Task: estimate the DFT (PBEsol) result for an orthorhombic SrAu2SnS4(010) slab (I222, orthorhombic) (15.2 Å film).
Answer: surface energy γ 0.3 J m-2

Task: estimate the r2SCAN meta-GGA result for a rhombohedral MgVN2(10-10) slab (R-3m, rhombohedral) (5.8 Å film).
Answer: DOS within ~0.2 eV of EF 0.131 states/eV per atom, spin polarisation in the vicinity of the Fermi level 79.81 % and largest single-site spin moment (m_max) 1.577 μ_B

Task: estimate the WC result for a tetragonal HfTaSi(001) slab (I4/mmm, tetragonal) (21.7 Å film).
Answer: DOS within ~0.2 eV of EF 0.576 states/eV per atom

Q: What does r2SCAN meta-GGA give for a neutral vacant B site in cubic Mg2Pt6B (Fm-3m, cubic) (36-atom cell)?
A: The mean radial displacement of the defect's first coordination shell (positive outward) is -0.085 Å and the maximum host-atom displacement is 0.085 Å.

Q: What does HSE06 hybrid DFT give for a neutral vacant Bi site (site 1 of 2) in orthorhombic Pd3Bi (Pmma, orthorhombic) (32-atom cell, Bi-rich) (remark: doubtful: it includes the strain energy of another functional's geometry)?
A: The defect formation energy is 3.0 eV.

Q: What does rVV10 give for rhombohedral As14AuTe20 (R3, rhombohedral)?
A: The calculated HOMO-LUMO energy gap ΔEHL is 0.000 eV.

Task: estimate the r²SCAN+D3(BJ) result for a neutral interstitial H atom in trigonal TiPtSe3Te (P3m1, trigonal) (24-atom cell, from the pure elements).
Answer: defect formation energy 0.8 eV

Q: What does DFT (PBEsol) give for trigonal TiHf2C2N (P3m1, trigonal)?
A: The DOS within ~0.4 eV of EF is 0.221 states/eV per atom.